We ran r2SCAN on Mg2Pd4Ag3 (C2/m) and found that its interband ε2 (0.5 eV) is 73, its interband ε2 (0.75 eV) is 29, its interband ε2 (1 eV) is 20, its interband ε2 (1.25 eV) is 17, its interband ε2 (1.5 eV) is 14 and its interband ε2 (2 eV) is 13.

We ran r2SCAN on monoclinic Sr3Cu4Zn4 (C2/m) and found that its interband ε2 (0.5 eV) is 86, its interband ε2 (0.75 eV) is 41, its interband ε2 (1 eV) is 30, its interband ε2 (1.25 eV) is 27, its interband ε2 (1.5 eV) is 20 and its interband ε2 (2 eV) is 9.5.